Simulation summary

| Formula | Symmetry | Theory | Result |
|---|---|---|---|
| Ti₃Cu₄In | P4/mmm, tetragonal | DFT (r2SCAN) | quadrupole coupling size (In) 159 MHz; highest NQR line (In) 26.5 MHz |
| BaSrBiNbO₆ | P222, orthorhombic | r2SCAN shifted to the HSE06 gap+SOC | onset of direct absorption at 1 per μm 3.09 eV; calculated onset above band gap 0.10 eV; onset of direct absorption at 10 per μm 3.49 eV; direct absorption at 589 nm 0.00 per μm; efficiency of an ideal solar cell 0.5 μm thick by direct absorption 3.7 % |
| InAsS₃ | Pnma, orthorhombic | r2SCAN+rVV10 | field gradient Vzz (In) 2.69 ×10²¹ V/m²; field gradient's asymmetry (In) 0.39; quadrupole coupling size (In) 50.1 MHz; highest NQR line (In) 8.25 MHz; field gradient Vzz (As) -16.2 ×10²¹ V/m²; field gradient's asymmetry (As) 0.00 |
| YTi₆Sn₄ | R3̄m, rhombohedral | DFT (r2SCAN) | magnetisation 0.34 T; spin polarisation at Fermi level -46 % |
| K3In2Sb3 | Cmcm | r2SCAN+rVV10 | band centre from the valence band top (filled shells, Sb 5s) -8.88 eV; electrons per atom (filled shells, Sb 5p) 3.9; band centre from the valence band top (filled shells, Sb 5p) -2.02 eV |
| LaNiPdSbAs | P4/nmm | DFT (r2SCAN) | absorption of a small sphere in water (400 to 700 nm) 16 μm²/μm³; absorption of a small sphere in water (700 to 1350 nm) 7.7 μm²/μm³ |
| Fr2TlPdF6 | Fm-3m | r2SCAN shifted to the HSE06 gap | refractive index at long wavelengths 1.95; electronic permittivity 3.80; refractive index at 589 nm 2.03; onset of direct absorption at 1 per μm 1.82 eV; calculated onset above band gap 0.20 eV; onset of direct absorption at 10 per μm 2.01 eV |
| TiV₂Te₆ | P1̄, triclinic | r2SCAN+rVV10 | sizes of spin moments (with spin-orbit coupling, V) 1.60 μB; net spin moment (with spin-orbit coupling) 2.83 μB per formula unit |
| Er₂FeSi₂ | C2/m, monoclinic | DFT (r2SCAN) | interband ε2 (3 eV) 12; interband ε2 (5 eV) 9.5 |
| CuMnTe₃ | P1̄, triclinic | DFT (r2SCAN) | nearest neighbours (Cu–Te) 2.59 Å; nearest neighbours (Mn–Te) 2.68 Å |
| MgUF₆ | Fm3̄m, cubic | r2SCAN+U | electron density of states mass 16 m_e; effective density of conduction states at 300 K 1.6e+21 per cm³; distance to the next conduction band of its spin 0.00 eV; distance to the conduction bottom of the other spin 0.68 eV; hole density of states mass 16 m_e; effective density of valence states at 300 K 1.7e+21 per cm³ |
| LaNiPtGa₂ | P4/nmm, tetragonal | DFT (r2SCAN) | states at Fermi level with spin-orbit coupling 0.56 per eV per atom |
| NbP₂S₈ | P4̄n2, tetragonal | DFT (r2SCAN) | nearest neighbours (P–S) 1.98 Å; nearest neighbours (S–S) 2.01 Å; nearest neighbours (Nb–S) 2.50 Å |
| Mg₂AuZn | Cmcm, orthorhombic | DFT (r2SCAN) | states at the Fermi level 0.24 per eV per atom |
| La₂Pd₂SiP | P6̄m2, hexagonal | DFT (r2SCAN) | resistivity times mean free path along worst axis 185 ×10⁻¹⁶ Ω m² |
| Pd₈GaTe₂ | Immm, orthorhombic | DFT (r2SCAN) | resistivity times mean free path along worst axis 25.0 ×10⁻¹⁶ Ω m² |
| Ag2CoScF7 | Imma | r2SCAN+U | quadrupole coupling size (Sc) 15.4 MHz; highest NQR line (Sc) 3.25 MHz |
| ZrRh | Pnma, orthorhombic | DFT (r2SCAN) | permittivity at 633 nm (ε1) 5.7; permittivity at 633 nm (ε2) 20 |
| K₂Au₂P₂Se₆ | C2/m, monoclinic | r2SCAN+rVV10 | density 5.24 g/cm³ |
| C6H9ClN2O6S | P21 | hybrid DFT (HSE06) | calculated band gap 5.08 eV |
| Zr₅Bi₃S | P6₃/mcm, hexagonal | DFT (r2SCAN) | volume 22.1 Å³ per atom |
| La₃IrAu | P1̄, triclinic | DFT (r2SCAN) | resistivity times mean free path along worst axis 35.7 ×10⁻¹⁶ Ω m² |
| AlRhO₂ | R3̄m, rhombohedral | DFT (r2SCAN) | nearest neighbours (Al–O) 1.88 Å; nearest neighbours (Rh–O) 2.04 Å |
| Cs₃Al₂P₃ | P2₁/m, monoclinic | r2SCAN+rVV10 | volume 29.2 Å³ per atom |